First-principles data

Fe2Cu2Sr3O5Se2 [I4/mmm] | r²SCAN and PBEsol+U | εs: 24